DFT results

Al5Rh4Ru(110) surface in P4/mmm (film 8.4 angstroms in thickness) was studied in DFT-HSE06, where its vacuum work function equals 4.72 eV. AuGe2Zr2(100) surface in P4/mbm (film 3.4 angstroms in thickness) was studied in MS1, where its vacuum work function equals 4.58 eV. A (010) film of Zr2PtGe (about 8 Å thick (on the ordered crystal's own axes), with Ag for the outermost Pt) was studied in DFT-r2SCAN, where its vacuum work function equals 3.74 eV. Within DFT-PBEsol, Bi substituting for Ta in a sheet of Hf2TaSSe5 (1 in 5) is found to have a vacuum work function of 5.11 eV. A slab model of the (010) surface of GeMoPt2Si2 (thickness: approx. 9 Å, indexing: ordered cell, substitution: Sn for outermost Si) was studied in DFT (LDA), where its vacuum work function equals 4.63 eV. Al5Co2Ni2Rh(101) surface in P4/mmm (film 8.4 angstroms in thickness) was studied in DFT-r2SCAN (remark: doubtful), where its vacuum work function equals 4.23 eV. CoNi2Ru(11-20) surface in R-3m (film 6.3 angstroms in thickness) was studied in DFT-r2SCAN, where its vacuum work function equals 4.41 eV. AlCuLu(10-10) surface in P-62m (film 18.1 angstroms in thickness) was studied in BEEF-vdW, where its vacuum work function equals 3.60 eV. Within BEEF-vdW, Fe4GaZn(110) surface in C2/m (film 14.0 angstroms in thickness) is found to have a vacuum work function of 4.18 eV. Au2Ga2LaZn(11-20) surface in P-3m1 (film 8.7 angstroms in thickness) was studied in DFT-r2SCAN, where its vacuum work function equals 3.97 eV. C2CrTa(110) surface in P4/mmm (film 10.8 angstroms in thickness) was studied in DFT-r2SCAN (remark: doubtful), where its vacuum work function equals 4.05 eV. Within BEEF-vdW, the (001) surface of Au6CuAl2 in Fmmm (12.4 Å film) is found to have a vacuum work function of 4.96 eV. NbV5W4(101) surface in P4/mmm (film 12.0 angstroms in thickness) was studied in r2SCAN+SOC, where its vacuum work function equals 3.95 eV. Within DFT-PBEsol, the (001) surface of Ba4In2O in I41/amd (7.6 Å film) is found to have a vacuum work function of 2.48 eV. Co4TaW(10-10) surface in P-3m1 (film 8.1 angstroms in thickness) was studied in EV93, where its vacuum work function equals 3.83 eV. Within DFT-PBEsol, the (100) surface of Co4Ni3 in Immm (6.1 Å film) is found to have a vacuum work function of 4.56 eV. Within DFT-PBEsol, a (110) film of PdAl (about 10 Å thick, with Zn for the outermost Al) is found to have a vacuum work function of 4.37 eV. PtRh2Ru(100) surface in I4/mmm (film 5.7 angstroms in thickness) was studied in optB86b-vdW, where its vacuum work function equals 5.25 eV. The (100) surface of BaRu2O6 in Pbam (12.0 Å film) was studied in SCAN+rVV10, where its vacuum work function equals 4.78 eV. Within DFT-PBEsol, the (001) surface of Au5Cu2 in C2/c (10.9 Å film) (remark: doubtful: the cells may differ in a second way, such as a distortion that only some of them made, so their differences needn't come from the stated change) is found to have a vacuum work function of 5.07 eV. CaF6In(001) surface in Fm-3m (film 17.2 angstroms in thickness) was studied in DFT (LDA) (remark: doubtful), where its vacuum work function equals 9.72 eV. Within HISS, a (100) film of SrMgPd (about 8 Å thick) is found to have a vacuum work function of 3.59 eV. Within DFT-HSE06, Bi4SeY5(100) surface in I4/m (film 19.4 angstroms in thickness) is found to have a vacuum work function of 3.45 eV. Al2Ca2Ga(010) surface in C2/m (film 8.9 angstroms in thickness) was studied in HSE03, where its vacuum work function equals 3.50 eV. Within PBEsol+SOC, Al4MnPt2(0001) surface in R-3m (film 13.5 angstroms in thickness) is found to have a vacuum work function of 4.40 eV. Within DFT-HSE06, CHf6N2(11-20) surface in P-31m (film 8.3 angstroms in thickness) is found to have a vacuum work function of 3.41 eV. The (100) surface of RbO8 in C2/m (14.0 Å film) was studied in TM, where its vacuum work function equals 4.65 eV. Within DFT (LDA), Al2GaHf3NiPd2(010) surface in Amm2 (film 18.2 angstroms in thickness) is found to have a vacuum work function of 4.32 eV. Within DFT-HSE06, a slab model of the (101) surface of FePdPt4 (around 11 angstroms thick, outermost platinum swapped out for cobalt) is found to have a vacuum work function of 4.19 eV. The (100) surface of Pd4Au4Ag in I4/mmm (12.7 Å film) was studied in rev-vdW-DF2, where its vacuum work function equals 5.29 eV. Within r2SCAN+D3(BJ)-ATM, AgGaSc(100) surface in Immm (film 8.9 angstroms in thickness) is found to have a vacuum work function of 4.35 eV. As2GaNi7(100) surface in I4/mmm (film 7.2 angstroms in thickness) was studied in r2SCAN+rVV10 (remark: doubtful: the cells may differ in a second way, such as a distortion that only some of them made, so their differences needn't come from the stated change), where its vacuum work function equals 4.74 eV.